Computed values

When MgZnO<sub>2</sub>:Ce (space group Pmc2₁) with Ce substituting 12.5% of Zn, [Ce_Zn] = 2.6×10²¹ cm⁻³ (ordered alloy supercell, periodic charge-neutral doping, pristine r2SCAN lattice constants, SOC not included) is calculated with HSE06 on r2SCAN geometries (remark: not checked against measurements; unreliable, as the coarse k-mesh may polarize the carriers falsely), the net magnetic moment per dopant is 1.02 μ_B, the local magnetic moment of Ce is 0.93 μ_B and the magnetic moment on the atoms neighboring Ce is -0.03 μ_B. When heavily doped Si (Fd-3m) with Te substituting for 0.463% of the host atoms (2.3×10²⁰ cm⁻³) (without spin-orbit coupling, periodic arrangement of neutral dopant atoms, undoped bulk r2SCAN cell dimensions) is calculated with LAK on r2SCAN geometries (remark: not checked against measurements; its carriers are neither clearly free nor bound), the net magnetic moment per dopant is 0.41 μ_B and the magnetic moment on the atoms neighboring Te is 0.09 μ_B. When Ce-doped Zn<sub>2</sub>SnO<sub>4</sub> (P<sub>4122</sub>), 12.5% Ce_Zn, 3.1×10²¹ cm⁻³ (r2SCAN cell dimensions of the dopant-free crystal, periodic neutral dopants on 4-coordinate sites with O ligands, spin-orbit effects excluded) is calculated with LAK on r2SCAN geometries (remark: not checked against measurements), the net magnetic moment per dopant is 1.04 μ_B, the local magnetic moment of Ce is 1.01 μ_B and the magnetic moment on the atoms neighboring Ce is -0.03 μ_B. When Ge-substituted cubic BN (F-43m) ([Ge] = 5.3×10²¹ cm⁻³, 6.25% of N sites) (periodic dopant array, charge state q = 0, cell fixed to the undoped r2SCAN lattice, local symmetry -43m, no SOC) is calculated with r2SCAN meta-GGA (remark: not checked against measurements; another form is close in energy, and other methods may prefer it; its carriers are neither clearly free nor bound), the net magnetic moment per dopant is 0.95 μ_B, the local magnetic moment of Ge is 0.28 μ_B and the magnetic moment on the atoms neighboring Ge is 0.24 μ_B. When O-substituted AlSb (F-43m, 3.12% O occupancy on the Sb site, 5.4×10²⁰ cm⁻³) (periodic charge-neutral dopants, lattice of the undoped crystal from vdW-corrected r2SCAN (rVV10), site point group 3m, no spin-orbit coupling) is calculated with r2SCAN meta-GGA (remark: not checked against measurements), the net magnetic moment per dopant is 0.99 μ_B, the local magnetic moment of O is 0.04 μ_B and the magnetic moment on the atoms neighboring O is 0.16 μ_B. When C-substituted InSb (F-43m, 3.12% C occupancy on the In site, 4.5×10²⁰ cm⁻³) (regular array of uncharged dopant atoms, r2SCAN+rVV10-optimized cell of the undoped host, spin-orbit effects omitted) is calculated with LAK on r2SCAN geometries (remark: not checked against measurements; its carriers are neither clearly free nor bound), the net magnetic moment per dopant is 0.18 μ_B, the local magnetic moment of C is 0.01 μ_B and the magnetic moment on the atoms neighboring C is 0.06 μ_B. When MoSe<sub>2</sub> (2H polytype, P63/mmc) containing 6.7×10²⁰ I atoms per cm³ on 2.08% of its Se lattice sites (layered crystal in bulk form, neutral dopant superlattice, r2SCAN+rVV10 cell parameters of the undoped host, SOC excluded) is calculated with TASK on r2SCAN+rVV10 geometries (remark: not checked against measurements; its carriers are neither clearly free nor bound), the net magnetic moment per dopant is 0.87 μ_B, the local magnetic moment of I is 0.03 μ_B and the magnetic moment on the atoms neighboring I is 0.81 μ_B. We ran TASK on r2SCAN geometries on CdTe (F-43m) with In on 1.56% of the Cd sites (2.3×10²⁰ cm⁻³) (periodic array of neutral dopants, at the undoped r2SCAN+rVV10 lattice, no spin-orbit coupling) (remark: not checked against measurements; its carriers are neither clearly free nor bound) and found that its net magnetic moment per dopant is 0.93 μ_B, its local magnetic moment of In is 0.16 μ_B and its magnetic moment on the atoms neighboring In is 0.31 μ_B.